DFT results

Within DD-PBE0 on HSE06 geometries, Mg on Ga's site next to a vacancy of As in zinc-blende GaAs (F-43m) (charge +1, spin 1/2, about C3v symmetry, nucleus: As with 4 Ga at 2.44 to 2.47 Å, 6.01 Å from the atom with the most spin, mean of 3 alike) (remark: this charge is never the stable one; not fully relaxed; rough, as it's sensitive to the k-mesh) is found to have a ⁷⁵As nuclear quadrupole coupling constant of 14.8 MHz.